Calculations on a substitutional Zn dopant (Zn_Al) (site 1 of 2) in Al in P4132 (1 of 40 replaced) with SevenNet-0 (machine-learned potential) yield a substitution energy of 0.0 eV.